First-principles data

| Formula | Case | Functional | Remark | 0 K thermochemical threshold energy [eV] |
|---|---|---|---|---|
| electron-attachment-induced fragmentation of vapor-phase TiCl4(OH2) into TiCl3(OH2)⁻ and neutral Cl | - | r2SCAN-D4//ωB97X-D3(BJ) | not checked against measurements | 2.11 |
| gas-phase dissociative ionization e⁻ + SiH2(py) → SiH2 + pyridine⁺ + 2 e⁻ | py: pyridine | B2GP-PLYP-D3(BJ)//ωB97X-D3(BJ) | not checked against measurements | 10.45 |